According to revPBE, GeO8Zr3 (space group P-43m, No. 215) has a conduction-band effective mass of 2.21 m_e. According to r²SCAN, CuMg4Se5 (space group I4/mmm, No. 139) has a D(E) averaged from about 0.2 eV below to about 0.2 eV above EF of 0.309 states/eV per atom.